First-principles data

Calculations on the (100) TaNiB2 surface (Pnma) (terminated by half a plane of Ni, with Ta beneath) with r2SCAN yield a change in distance of the outermost Ni atoms from the slab midplane on relaxation of -0.05 Å.

With r2SCAN+rVV10, we obtain for the (010) BaCaGeS4 surface (P21/m) (terminated by half a plane of S, with BaCaGeS2 and 2 S beneath) a change in distance of the outermost S atoms from the slab midplane on relaxation of -0.17 Å.

Calculations on the (010) face of high-temperature clinoenstatite (magnesium metasilicate) (terminated by half a plane of O, with Mg beneath) with r2SCAN yield a change in distance of the outermost O atoms from the slab midplane on relaxation of 0.04 Å.

With r2SCAN, we obtain for the (101) calcium chromate surface (I41/amd) (Ca-terminated, with 2 O beneath) a change in distance of the outermost Ca atoms from the slab midplane on relaxation of -0.33 Å.

With r2SCAN, we obtain for the (001) surface of TbMoO4F (P21/c) (ending in O over F (out of OF), O (out of OF) and Mo) a change in distance of the outermost O atoms from the slab midplane on relaxation of 0.09 Å.

With r2SCAN, we obtain for the (001) surface of V5Se4 (C2/m) (ending in Se over V) a change in distance of the outermost Se atoms from the slab midplane on relaxation of 0.03 Å.

With r2SCAN, we obtain for the (102) chalcopyrite copper gallium sulfide surface (CuGaS2-terminated, with CuGaS2 beneath) a change in distance of the outermost Cu atoms from the slab midplane on relaxation of -0.46 Å.